Calculated properties

| Formula | Space group | Case | Functional | Surface energy [J/m2] |
|---|---|---|---|---|
| NiRhB (31-1) | C2/m, #12 | spin-restricted | r²SCAN | 2.12 |